O vacancy with added 2 H near the interface of SiO2 on relaxed Si0.25Ge0.75(001), 0.0 Å into the amorphous SiO2 from interface 1 by r2SCAN (remark: one site in one model; shallow levels aren't counted) → stable charge across the gap of Si0.25Ge0.75 0.00 e